First-principles data

r²SCAN on r²SCAN+rVV10 geometries predicts that a surface O atom (bonded to 2 H and Hf; donating an H bond to O; 0.3 Å below the adsorbate-free surface's top heavy atom) beside reacted HBr (split into Br (on Hf) and H (on O)) on hydroxylated m-HfO2(-111) termination (per nm²: 2.3 terminal OH, 2.3 μ-OH, 2.3 H2O) (surface concentration Γ = 0.76 nm⁻²) (remark: other products may be lower) has a ground-state QTAIM charge of O of -1.35 e and a q_Bader(O) with the core hole (hole charge included) of -0.94 e.
r²SCAN on r²SCAN+rVV10 geometries gives a surface O atom (bonded to Cu, and to C and Ga of the adsorbate; 0.8 Å above the adsorbate-free surface's top heavy atom) beside reacted GaEt3 (split into C4H10Ga (on O) and C2H5CuO (with CuO from the slab, with no bond to the surface)) on clean (111)-oriented Cu2O surface (surface concentration Γ = 0.81 nm⁻²) (remark: another termination may be more stable; the surface is metastable, as it has a lower form; includes a rearrangement of the slab; other products may be lower) a ground-state QTAIM charge of O of -1.20 e and a q_Bader(O) with the core hole (hole charge included) of -0.74 e.